formula & symmetry & system & functional & remark & ideal tensile strength (first maximum of the true stress) [GPa] & critical engineering strain ε$_c$ at peak tensile stress [%] \\
\hline
ZnO & P6$_3$mc, No. 186 & wurtzite structure, under a constant hydrostatic pressure of 8 GPa, in tension along [2-1-10], other stresses relaxed, stress and strain counted from the hydrostatic state & PBEsol & not checked against measurements & 10.6 & 14.6 \\